We ran DFT-r2SCAN on NbV<sub>5</sub>Rh<sub>2</sub> in P-4m2, No. 115 and found that its ⟨q<sub>Bader</sub>⟩(Nb) is 0.58 e, its ⟨q<sub>Bader</sub>⟩(V) is 0.68 e and its ⟨q<sub>Bader</sub>⟩(Rh) is -1.98 e.